Simulation summary

At the PBEsol ΔSCF on HSE06 geometries level, an O atom (bonded to 2 Ge at 1.74 to 1.75 Å with an angle of 132°; 5.0 Å into the amorphous GeO2 from the interface) in a stack of N-incorporated GeO2 on Ge(001) (remark: atoms' shifts narrowly missed their lab check; one small model of the interface) shows a core-level shift (CLS) of O 1s from its mean binding energy at interior sites of the amorphous GeO2 of 0.04 eV, an initial-state shift ΔEB of the O 1s level relative to its mean in the interior of the amorphous GeO2 of -0.01 eV and a screening contribution to the O 1s binding energy shift relative to the average in the amorphous GeO2 interior of 0.05 eV.

According to ωB97M-V/SMD//B3LYP-D4, the first intermediate in the aqueous cleavage of the Si-Ge bond of SiH2(OH)-Ge(SiH3)3 (a cluster model of SiGe) by F⁻ (3 further explicit waters, etchant at 1 mol/L, associative path; at this point: adduct) has a WBI(Si–Ge_leaving) of 0.65, an IAO net charge q(Si) of the central atom of 1.16 e, a charge of the departing Ge atom in the intrinsic atomic orbital basis of -0.43 e and a WBI of the newly formed Si–F bond of 0.40.

According to r²SCAN+rVV10, TiO2 in the rutile structure with Ga on 2 of the Ti sites and 1 O site left vacant in 8 formula units (lowest arrangement found, (001) film at -2% biaxial strain, space group Cm) (remark: not checked against measurements) has a normalised weight w_O at the valence band edge of 0.99, a proportion of the conduction band edge derived from titanium states of 0.86, a proportion of the conduction band edge derived from oxygen states of 0.08 and a proportion of the conduction band edge derived from gallium states of 0.06.

At the r²SCAN with HSE06 band edges level, Bi replacing Ga in ordered Ga0.125Al0.875N [Cm] (an ordered alloy) (remark: spin-orbit coupling matters here, and is left out; the host's gap may be too narrow) shows a donor level (+1/0) above Ev of 2.65 eV, a donor level (+1/0) below Ec of 2.58 eV, an acceptor level (0/-1) above Ev of 4.86 eV and an acceptor level (0/-1) below Ec of 0.37 eV.

According to harmonic transition-state theory on optB88-vdW//rev-vdW-DF2, SiClI2* → SiI2* + Cl* on the Si-terminated NbSi2(10-12) surface (remark: the same calculation in rev-vdW-DF2 missed its lab check on barriers) has a base-10 logarithm of the forward reaction rate constant in s⁻¹ at 200 °C of 8.9, a base-10 logarithm of the forward reaction rate constant in s⁻¹ at 300 °C of 9.5 and a base-10 logarithm of the forward reaction rate constant in s⁻¹ at 400 °C of 10.0.

At the r²SCAN ΔSCF level, the F interstitial in alpha-quartz SiO2 (charge -1, atom: Si with 4 O at 1.65 to 1.73 Å and 1 F at 1.72 Å, 1.7 Å from the defect) (remark: such values missed their lab check; the frozen core may make Si's shifts 10 to 20% too large) shows a binding-energy shift of the Si 2p photoemission peak from its position in the defect-free material of -1.37 eV, an initial-state contribution to the Si 2p core-level shift relative to the perfect crystal of -1.26 eV and a final-state relaxation contribution to the Si 2p BE shift from the perfect-lattice value of -0.11 eV.

At the RPBE//rev-vdW-DF2 level, the Langmuir–Hinshelwood reaction between MoONCl3* and H* giving MoONCl2* and HCl* on Mo/N-terminated beta-Mo2N(001) (remark: the saddle is mainly another motion than the bond's breaking) shows a reaction barrier referenced to the separately adsorbed reactants of 2.03 eV.

At the HISS level, O vacancy with added N near the amorphous Al2O3/amorphous InGaZnO4 interface (1.5 Å into the amorphous InGaZnO4 from interface 1) (remark: one site in one model; a nearby site is lower; a lower state of another sort isn't counted; a lower structure may be missing; the passivant doesn't stay bonded at the defect; the defect moves or rebonds away from this site; its depth differs with its charge; not checked against measurements) shows a binding energy of N relative to a free N atom (positive if bound), Fermi level at the VBM of amorphous InGaZnO4 of 6.98 eV and an energy gain on capture of a free N atom (positive if bound), Fermi level at the centre of the a-InGaZnO4 gap of 3.43 eV.

According to r2SCAN, an In atom (bonded to 5 O at 2.03 to 2.42 Å) in amorphous InGaZnO4 quenched at 270 K/ps (defect-free, quenched sample 3) (remark: such values missed their lab check, which had only other elements; a learned potential made the glass) has a C_Q (e²qQ/h) of ¹¹⁵In of 235 MHz and a quadrupole asymmetry parameter η of 0.56.

According to optB88-vdW on rev-vdW-DF2 geometries, an ordered monolayer of the thiol C6HF5S (R-SH → RS* + ½ H2, R = pentafluorophenyl) on bare Cu(111) (3.04 molecules per nm², 1 per cell) (remark: not checked against measurements; noisy by about 0.05 eV) has a work function Φ of the uncoated substrate of 5.07 eV.

At the r²SCAN+rVV10 level, one Ar atom on free-standing graphene with a six-atom hole (one ring) whose 6 rim atoms each carry one H (at the transition state for passing through) shows a strain energy of the sheet of 0.85 eV and a total spin magnetic moment of 0.00 μ_B.

At the B3LYP-D4/C-PCM level, the third transition state in the aqueous cleavage of the Si-O bond of Si(OH)F2-OSi(OH)3 (a cluster model of SiO2) by acid hydrolysis with H3O⁺ (3 further explicit waters, etchant at 1 mol/L, associative path; at this point: H transfer) shows a Si–O distance to the leaving group of 1.934 Å and an imaginary frequency magnitude of 305 1/cm.

At the DD-PBE0 on HSE06 geometries level, Fe replacing In in bixbyite In2O3 [Ia-3] (charge +2, spin 3/2, on the In site with 6 O at a mean 2.18 Å, about S6 symmetry, nucleus: Fe with 6 O at 1.91 Å, part of the defect and with the most spin) shows a N↑ − N↓ in the atom's Voronoi cell of 3.185 electrons.

According to ωB97M-V//ωB97X-D3(BJ), gaseous Sn(OtBu)3 (name: tris(tert-butoxo)tin) has an E(cation, optimized) − E(cation, neutral geometry) of -1.06 eV and an energy change of the anion on relaxation from the neutral geometry of -0.79 eV.

According to r²SCAN+rVV10, a coherent epitaxial W film on Al(111) (1 monolayer) has a WF of 5.79 eV, a minimum interatomic distance between the first monolayer and substrate Al of 2.71 Å, a magnitude of the Hirshfeld spin population N↑ − N↓ per atom in the top layer of 0.00 μ_B and a d-band centre of the outermost atomic layer, referenced to the Fermi energy of 0.16 eV.

According to PBE0-D3(BJ)//ωB97X-D3(BJ), the gas-phase dissociation Ga(NCO) → Ga + NCO (remark: not checked against measurements) has an energy required to break the bond at T = 0 K of 4.59 eV.

At the harmonic transition-state theory on rev-vdW-DF2 level, the reaction MoO(OH)* → MoO2* + H* on Si-terminated Mo3Si(110) (remark: this method missed its lab check on barriers) shows a base-10 logarithm of the forward reaction rate constant in s⁻¹ at 200 °C of 5.1, a base-10 logarithm of the forward reaction rate constant in s⁻¹ at 300 °C of 6.5, a base-10 logarithm of the forward reaction rate constant in s⁻¹ at 400 °C of 7.5 and a log10 of the site-normalized backward rate constant in s⁻¹ at unit coverages, 300 °C of 3.3.

According to transition-state theory on ωB97M-V//PBE0-D3(BJ) with Lindemann falloff, the gas-phase reaction SiI3OCH3 → SiHI3 + HCHO (remark: this method missed its lab check on main-group rates) has a lg(k/s⁻¹) at 300 °C in 100 Pa of N2 of -16.8.

At the ωB97M-V//r²SCAN+rVV10 level, the etch reaction NiCl2(s) + Hhfac(g) → NiCl(hfac)(g) + HCl(g) of NiCl2 (bulk) [R-3m] (remark: only r2SCAN+rVV10 has a lab check's verdict) shows a ΔE_overall per atom removed of 2.34 eV.

At the scalar-relativistic r²SCAN level, an isolated neutral Cl–Ge atom pair (lowest electronic state found, the interaction energy over the bare nuclei's repulsion) (remark: not checked against measurements) shows a screening function at an interatomic distance of 0.5 Å of 0.0682, a screening function at an interatomic distance of 0.6 Å of 0.0446, a screening function at an interatomic distance of 0.7 Å of 0.0298, a screening function at an interatomic distance of 0.8 Å of 0.0210, a screening function at an interatomic distance of 0.9 Å of 0.0152 and a screening function at an interatomic distance of 1 Å of 0.0111.

According to HSE06, a Si dangling bond (backed by three Si, a model of the Pb1 centre) near the interface of Si4O5N2/Si(001) interface (1.0 Å into the Si from interface 2, total charge +1, reaction: Si-H + H on an anion → bare Si + H2) (remark: one path at one site in one model; the H2 is bound to the site; this method missed its lab check) has a forward activation energy of 0.55 eV, a barrier height for the reverse reaction of 0.11 eV and a total-energy change from initial to final state of 0.44 eV.

At the r2SCAN level, O vacancy with added H near the amorphous SiO2/amorphous InGaZnO4 interface (5.6 Å into the amorphous SiO2 from interface 1) (remark: one site in one model; the passivant doesn't stay bonded at the defect; an unsure charge correction; its depth differs with its charge; the same calculation in HSE06 missed its lab check) shows an Et − Ev (+3/+1), a-InGaZnO4 of 1.32 eV.

At the r²SCAN+rVV10 on rescaled PBEsol geometries level, the step along [1-10] on the (110) surface of WSi2 (C11b structure, unreconstructed, one layer high, from the vicinal (3 3 -2) surface with terraces 11.7 Å wide, second lowest-energy edge termination in PBEsol at midway chemical potentials, whose least coordinated atom is Si with 5 neighbours, stoichiometric) (remark: such dipoles came out smaller than the few measured ones) shows a dipole moment per step-edge period μ_step (positive for a work function decrease) of -0.292 D.

According to rev-vdW-DF2, surface-bound CH3C on the (0001) facet of ruthenium (1.02 nm² cell) has a φ (coverage 5.9 nm⁻²) of 3.98 eV, a mean atoms-in-molecules (Bader) net charge per adsorbate at 5.9 per square nanometre of -0.42 e, a φ (coverage 6.9 nm⁻²) of 3.89 eV, a mean atoms-in-molecules (Bader) net charge per adsorbate at 6.9 per square nanometre of -0.42 e, a φ (coverage 7.9 nm⁻²) of 3.79 eV and a mean atoms-in-molecules (Bader) net charge per adsorbate at 7.9 per square nanometre of -0.41 e.

According to r2SCAN, an O atom (bonded to 3 Ga; 3.11 Å from the defect) at interstitial H (charge -1; as a hydroxyl; nearest metals Ga at 2.4 Å, Ga at 2.4 Å, Ga at 2.8 Å, Ga at 3.0 Å and Ga at 3.3 Å) in amorphous Ga2O3 (a-Ga2O3) (remark: such values missed their lab check; a learned potential made the glass; metals trap two of the electrons, and in HSE06 such forms are almost never as stable as charge +1; includes a lasting rearrangement of the glass) has a ¹⁷O NMR quadrupolar coupling parameter C_Q of 5.02 MHz and a quadrupole asymmetry parameter η of 0.67.

At the binary-encounter-Bethe (BEB) theory on Hartree-Fock orbitals with an ωB97M-V threshold level, gaseous Ge(OH)3 (name: trihydroxogermanium) (remark: not checked against measurements) shows a peak value of the total electron ionisation cross-section Q_ion of 7.94 Å² and an electron energy E_max at peak ionization cross section of 90 eV.

At the r²SCAN ΔSCF level, an In atom (neighbours O at 2.10, 2.13, 2.18, 2.34 and 2.46 Å; H at 1.92 Å; nearest metal In at 3.07 Å; 1.92 Å from the defect) at an O vacancy holding two H (charge +2; as one H on metal and a hydroxyl; the missing O was bonded to 2 In and 2 Zn; nearest metals In at 2.2 Å, In at 2.6 Å, Zn at 2.7 Å, Zn at 3.0 Å and In at 3.8 Å) in a-InGaZnO (In:Ga:Zn = 2:1:2) (remark: not checked against measurements; a learned potential made the glass; the structure isn't a minimum in HSE06; without the cell's charged background, about 0.2 eV higher per unit of positive charge) shows an In 3d core-level shift (CLS) from the mean In binding energy in the pristine film of 0.21 eV.

At the harmonic transition-state theory on rev-vdW-DF2 level, CH3* → CH2* + H* on Rh(211) (remark: this method missed its lab check on barriers) shows a base-10 logarithm of the forward reaction rate constant in s⁻¹ at 200 °C of 9.6, a base-10 logarithm of the forward reaction rate constant in s⁻¹ at 300 °C of 10.2, a base-10 logarithm of the forward reaction rate constant in s⁻¹ at 400 °C of 10.6 and a log10 of the site-normalized backward rate constant in s⁻¹ at unit coverages, 300 °C of 8.7.

At the r2SCAN level, Pca2₁ ZrO2 with Y on 6.25% and Ta on 6.25% of the cation sites (stress-free, one quasi-random Zr28Y2Ta2O64 cell, single domain, axis 1 the long one and 3 along the polarization as counted from fluorite) (remark: not checked against measurements) shows a piezoelectric charge coefficient (d33) of -2.0 pm/V, a piezoelectric charge coefficient (d31) of -4.4 pm/V, a piezoelectric charge coefficient (d32) of -2.8 pm/V, a piezoelectric charge coefficient (d15) of -3.8 pm/V, a piezoelectric charge coefficient (d24) of 9.1 pm/V and an effective thin-film piezoelectric constant d33,f, clamped in plane, along c of -4.13 pm/V.

At the ωB97M-V//ωB97X-D3(BJ) level, the gas-phase ion-pair formation e⁻ + GeH3(OiPr) → GeH2(OiPr)⁺ + H⁻ + e⁻ (remark: not checked against measurements) shows a 0 K thermochemical limit for the reaction of 9.76 eV.

According to r²SCAN ΔSCF on r²SCAN+rVV10 geometries, a Cl atom (bonded to Hf, and to Ga of the surface; one of 2 alike) of intact adsorbed HfCl4 on bare GaAs(110) (coverage 0.74 per nm²) (remark: not checked against measurements) has a Cl 2p3/2 core-level shift (CLS) from the line of Cl bound to Hf in gas-phase HfCl4 of -2.13 eV, an initial-state contribution to the chlorine 2p3/2 chemical shift from chlorine bonded to hafnium in HfCl4 vapour of -0.18 eV and a final-state component ΔE_final of the Cl 2p3/2 shift from Cl bonded to Hf in HfCl4 gas of -1.95 eV.

According to HSE06, carbon occupying one sulfur site in a single layer of 2H-WS2 in vacuum with both in-plane lattice constants expanded by 4% (remark: a lower bound, as the guest's own compounds aren't counted; not checked against measurements) has a neutral-defect formation energy (tungsten-rich, C from graphite) of 2.61 eV and a neutral-defect formation energy (sulfur-rich, C from graphite) of 3.90 eV.